{"formula": "AuTe2I", "sg": "No. 51", "xc": "r2SCAN+rVV10, from the Fermi surface", "average plasma frequency [eV]": 0.96}
{"formula": "La5GaTe4", "sg": "I4/m", "xc": "DFT (PBEsol)", "theoretical density [g/cc]": 6.57, "E_hull (compound itself excluded from the hull) [meV per atom]": 6, "electronic DOS g(E_F) [per eV per atom]": 0.50}
{"formula": "Ca2ZnO3", "sg": "No. 164", "xc": "r2SCAN, from the elastic constants", "compressional wave speed in the polycrystal [km s⁻¹]": 6.76, "S-wave velocity V_S of the polycrystalline aggregate [km s⁻¹]": 3.32, "Debye temperature (T_D) derived from the elastic tensor [K]": 466}
{"formula": "Ag3O", "sg": "No. 162", "case": "wavelength: 633, thickness: 10", "xc": "PBEsol, from the optical spectrum", "plasma frequency ω_p of the free electrons [eV]": 2.45}